Computed values

Cd₂OSe(100) slab (space group No. 36), 9.3 Å slab
functional: MACE-MPA-0 (machine-learned potential)
surface energy γ: 0.44 J m-2

Zn₄Ba₂SiGe₃O₁₄ (space group No. 6)
functional: MACE-MPA-0 (machine-learned potential)
Voigt–Reuss–Hill shear modulus: 26.28 GPa
Young's modulus (Voigt–Reuss–Hill average): 71.30 GPa
frequency of the highest optical mode at Γ in the computed cell: 931.1 1/cm
excess enthalpy over a mechanical mixture of Cmcm BaZn₂Si₂O₇ and Cmcm BaZn₂Ge₂O₇: 0.838 meV atom⁻¹
νH: 0.356
vL (polycrystal): 5.118 km/s